Computed values

DD-PBE0 run on interstitial Cl in a-InGaZnO4 at a reduced density of 5.24 g/cm³, relative to ½Cl2 with EF at the conduction band minimum, for a site whose q = -1 configuration is chloride, Cl bridging Zn at 2.40 Å and In at 2.66 Å (remark: a learned potential made the glass; not checked against measurements; one site in one model) finished: formation energy (charge -1) = -1.97 eV